Sr2Au6InAl intermetallic (space group C2/m, #12)
functional: r2SCAN
(ρλ)_max (worst transport axis): 30.9 ×10⁻¹⁶ Ω m²

LaYCo2 intermetallic (space group Amm2, #38)
functional: r2SCAN
(ρλ)_max (worst transport axis): 103 ×10⁻¹⁶ Ω m²

Mn4GeSiC2 (space group P-6m2, #187)
functional: r2SCAN
(ρλ)_max (worst transport axis): 144 ×10⁻¹⁶ Ω m²

lanthanum platinum borocarbide (LaPt2B2C) (space group I4/mmm, #139)
functional: r2SCAN
(ρλ)_max (worst transport axis): 14.0 ×10⁻¹⁶ Ω m²

ErMn2 intermetallic (space group P63/mmc, #194)
functional: r2SCAN
(ρλ)_max (worst transport axis): 55.1 ×10⁻¹⁶ Ω m²

lanthanum sulfide (La5S8) (space group I-4, #82)
functional: r2SCAN+rVV10
(ρλ)_max (worst transport axis): 166 ×10⁻¹⁶ Ω m²
transport spin polarization: -100 %

CaLaMgAg intermetallic (space group P4mm, #99)
functional: r2SCAN
(ρλ)_max (worst transport axis): 40.2 ×10⁻¹⁶ Ω m²
transport spin polarization: -19 %

Er3Al2 intermetallic (space group P42/mnm, #136)
functional: r2SCAN
(ρλ)_max (worst transport axis): 58.1 ×10⁻¹⁶ Ω m²

LaSc2MgPd4 (space group R-3m)
functional: r2SCAN
(ρλ)_max (worst transport axis): 27.5 ×10⁻¹⁶ Ω m²

strontium iridium germanide (Sr3Ir4Ge4) (space group Immm, #71)
functional: r2SCAN
(ρλ)_max (worst transport axis): 52.0 ×10⁻¹⁶ Ω m²

BaCa2LaAu (space group P4/mmm)
functional: r2SCAN
(ρλ)_max (worst transport axis): 30.1 ×10⁻¹⁶ Ω m²

LaMg3Zn2 intermetallic (space group C2/m, #12)
functional: r2SCAN
(ρλ)_max (worst transport axis): 23.7 ×10⁻¹⁶ Ω m²